Simulation summary

We ran r2SCAN+rVV10 on the (010) Zn3Bi4Sb2 surface (space group P-1, triclinic) and found that its surface formation energy is 0.4 J m⁻².
When the (10-10) In2Ga4O9 surface (space group P-3c1, trigonal) is calculated with DFT (r2SCAN), the surface formation energy is 1.3 J m⁻².
When the (114) cadmium iodide surface (space group I-42d, tetragonal) is calculated with r2SCAN+rVV10, the surface formation energy is 0.3 J m⁻².
We ran DFT (r2SCAN) on the (011) Mn8Si surface (space group Fmm2, orthorhombic) and found that its surface formation energy is 1.8 J m⁻².
When the (111) surface of Ga2Ti7O6 (space group C2/m) is calculated with DFT (r2SCAN), the surface formation energy is 1.4 J m⁻².
When the (312) LaAl11 surface (space group I4_1/amd, tetragonal) is calculated with DFT (r2SCAN), the surface formation energy is 0.9 J m⁻².
When the (111) surface of Ni3CdN (space group Pm-3m) (no spin) is calculated with DFT (r2SCAN), the surface formation energy is 1.6 J m⁻².
We ran r2SCAN+U+rVV10 on the (22-1) surface of Ni3(PO4)2·8H2O (space group C2/m) and found that its surface formation energy is 0.6 J m⁻².